compound  system  method  remark  result
Si(111) with one Br on each top Si atom  etch step (*Si)3SiBr + F(g) → Si-F-Si, with the radical bridging the two atoms whose bond has parted (F• breaking the Si-Si back bond), 1.15 nm² supercell  r2SCAN+rVV10  its electronic state is in doubt  bond distance of the new Si–F bond in the final state 1.72 angstrom
(0001) face of 4H-SiC with one hydrogen atom bonded to every surface silicon atom  etch step (*C)3Si• + CH3F(g) → (*C)3SiF + CH3(g) (the dangling bond taking F from CH3F), cell area 0.98 nm²  r2SCAN+rVV10  on the hexagonally stacked one of this polytype's two terraces  bond length d_Si–F in the product for the bond formed in the reaction 1.61 angstrom
(100) surface of Si0.5Ge0.5 in the 2×1 reconstruction with one H at each end of every dimer  etch step (*GeH)(*Si)2SiH + F2(g) → (*Si)2SiHF + *GeHF (F2 breaking the Si-Ge dimer bond), scission of the 2.46 Å bond at the Si center initially coordinated by one H (1.49 Å), two Si (2.35, 2.36 Å) and one Ge (2.46 Å), 1.22 nm² cell  r2SCAN+rVV10  one random arrangement of the alloy  bond length d_Si–F in the product for the bond formed in the reaction 1.60 angstrom; bond length d_Ge–F in the product for the bond formed in the reaction 1.78 angstrom